[RPBE] Si segregated at the Σ3 (111)[11̄0] symmetric tilt grain boundary in fcc Ir, one solute atom per 0.77 nm² (remark: only its sign in r2SCAN was checked against measurements): Rice-Wang strengthening energy per solute atom (positive = strengthening, negative = embrittling), solute in its most stable site on either fracture surface = -0.75 eV
[RPBE] molybdenum substituted for tungsten at the (112)[11̄0] symmetrical tilt grain boundary in C11b-structured WSi₂, one solute atom per 0.82 nm² (remark: not checked against measurements): Rice-Wang strengthening energy per solute atom (positive = strengthening, negative = embrittling), solute in its most stable site on either fracture surface = -0.01 eV
[PBEsol] Co at the coincidence interface of Ru(0001) with N-terminated wurtzite AlN(000-1), one solute atom per 0.76 nm², matched at 4:3 surface cells, rotated by 30°, AlN strained by 0.5% and 0.5% (remark: the same calculation in r2SCAN missed its lab check; an idealized interface, with no sites tried inside the AlN): solute-induced change in the work of separation per solute atom in the Rice-Wang model, solute on the Ru side after fracture (negative = embrittling) = 0.04 eV
[RPBE] Cl substituting for Cu at the metastable form of the coincidence interface of Al-terminated θ-CuAl2(001) with N-terminated WC-type TaN(0001), one solute atom per 1.08 nm², matched at 3:15 surface cells, rotated by 15°, TaN strained by 0.1% and -3.7% (remark: the same calculation in r2SCAN missed its lab check; an idealized interface, with no sites tried inside the TaN; the clean interface may be only metastable; a lower structure may exist; the fracture surfaces are metastable; a lower, rearranged form isn't counted; the conductor would break within itself first): effect of solute on work of separation, per solute atom, Rice-Wang (positive = cohesion-enhancing, negative = embrittling), CuAl₂-side fracture surface carrying the solute = -1.33 eV
[RPBE] O at the coincidence interface of Ir(111) with TiN(001), one solute atom per 1.02 nm², matched at 16:11 surface cells, rotated by 4.3°, TiN strained by 3.6% and 0.3% (remark: the same calculation in r2SCAN missed its lab check; an idealized interface, with no sites tried inside the TiN): solute-induced change in the work of separation per solute atom in the Rice-Wang model, solute on the Ir side after fracture (negative = embrittling) = -1.28 eV
[RPBE] Sb replacing Si at the (113) twin boundary in C54-phase TiSi₂, one solute atom per 0.72 nm², with a the shortest axis and c the longest (remark: not checked against measurements; the fracture surfaces are metastable): Rice-Wang strengthening energy per solute atom (positive = strengthening, negative = embrittling), solute in its most stable site on either fracture surface = -1.23 eV
[PBEsol] N interstitial at the Σ5 (310)/[001] symmetric tilt GB in NiSi₂ (fluorite structure), one solute atom per 0.92 nm² (remark: not checked against measurements; the fracture surfaces are metastable; the cut leaves faces that lie above the crystal's plain ones): Rice-Wang strengthening energy per solute atom (positive = strengthening, negative = embrittling), solute in its most stable site on either fracture surface = -0.58 eV
[rev-vdW-DF2] C at the coincidence interface of Cu(111) with two sheets of graphene, one solute atom per 0.66 nm², matched at 12:13 surface cells, rotated by 16.1°, graphene strained by -1.5% and -1.5% (remark: the same calculation in r2SCAN missed its lab check; an idealized interface, with no sites tried inside the graphene): solute-induced change in the work of separation per solute atom in the Rice-Wang model, solute on the Cu side after fracture (negative = embrittling) = -0.02 eV
[r²SCAN] sulfur atom replacing nickel at the Σ3 [11̄0](111) symmetric tilt grain boundary in NiAl of CsCl type, one solute atom per 0.57 nm² (remark: not checked against measurements): Rice-Wang strengthening energy per solute atom (positive = strengthening, negative = embrittling), solute in its most stable site on either fracture surface = -3.38 eV, change in work of separation per area, solute in the most favourable surface site on either side of the fracture = -0.95 J m⁻², surface segregation energy from a substitutional site in bulk NiAl, solute at its most stable site on either fracture surface (negative if bound) = -4.94 eV
[r²SCAN] S at the coincidence interface between Rh(111) and bcc Ta(110), one solute atom per 0.75 nm², matched at 6:5 surface cells, rotated by 19.5°, Ta strained by -0.4% and -2.4% (remark: this method missed its lab check; an idealized interface, with no sites tried inside the Ta; the host has moments that may be an artifact; the conductor would break within itself first): solute-induced change in the work of separation per solute atom in the Rice-Wang model, solute on the Rh side after fracture (negative = embrittling) = -2.51 eV, change in work of separation per unit area (solute on the Rh fracture surface) = -0.54 J m⁻²
[r²SCAN] Ti at the Σ11 (113)[11̄0] symmetric tilt grain boundary of fcc Rh, one solute atom per 0.84 nm² (remark: only its sign was checked against measurements): Rice-Wang strengthening energy per solute atom (positive = strengthening, negative = embrittling), solute in its most stable site on either fracture surface = -0.06 eV, change in work of separation per area, solute in the most favourable surface site on either side of the fracture = -0.01 J m⁻²
[r²SCAN] Al substituting for Si at the coincidence interface of tetragonal WSi₂(110) with Ti-terminated TiN(111), one solute atom per 0.71 nm², matched at 4:9 surface cells, rotated by 0.2°, TiN strained by 1.2% and 0.4% (remark: this method missed its lab check; an idealized interface, with no sites tried inside the TiN; the conductor would break within itself first): effect of solute on work of separation, per solute atom, Rice-Wang (positive = cohesion-enhancing, negative = embrittling), TiN-side fracture surface carrying the solute = 1.29 eV, change in Griffith work of interfacial separation due to the solute, per unit area, solute on the TiN free surface after cleavage = 0.29 J m⁻²
[r²SCAN] Pb at the fcc Al Σ9 (221)[11̄0] symmetric tilt GB, one solute atom per 0.96 nm² (remark: only its sign was checked against measurements): Rice-Wang strengthening energy per solute atom (positive = strengthening, negative = embrittling), solute in its most stable site on either fracture surface = -1.57 eV, change in work of separation per area, solute in the most favourable surface site on either side of the fracture = -0.26 J m⁻²
[r²SCAN] Cl substituting for Cu at the (101)[010] symmetric tilt grain boundary in θ-CuAl2, one solute atom per 0.92 nm² (remark: not checked against measurements; a lower structure of the clean boundary exists): effect of solute on work of separation, per solute atom, Rice-Wang (positive = cohesion-enhancing, negative = embrittling), without solute rearrangement to other surface sites = -2.57 eV, change in the Griffith work of interfacial separation due to the solute (solute left at the site where cleavage finds it) = -0.45 J m⁻², FS segregation energy of the solute from a substitutional site in bulk CuAl₂, solute remaining at the site exposed by cleavage (negative = bound) = -3.79 eV
[r²SCAN] hcp Ru (112̄2)[11̄00] symmetric tilt grain boundary containing Mo, one solute atom per 0.95 nm² (remark: only its sign was checked against measurements; the host has moments that may be an artifact): effect of solute on work of separation, per solute atom, Rice-Wang (positive = cohesion-enhancing, negative = embrittling), without solute rearrangement to other surface sites = 0.21 eV, change in the Griffith work of interfacial separation due to the solute (solute left at the site where cleavage finds it) = 0.04 J m⁻²
[PBEsol] interstitial F at the metastable form of the coincidence interface of Al3Sc(111) with N-terminated wurtzite AlN(000-1), one solute atom per 1.16 nm², matched at 4:13 surface cells, rotated by 13.9°, AlN strained by 3.2% and 3.2% (remark: the same calculation in r2SCAN missed its lab check; an idealized interface, with no sites tried inside the AlN; the clean interface may be only metastable; the conductor would break within itself first; the fracture surfaces are metastable; includes a transfer of charge that parted faces wouldn't have): effect of solute on work of separation, per solute atom, Rice-Wang (positive = cohesion-enhancing, negative = embrittling), AlN-side fracture surface carrying the solute = 2.08 eV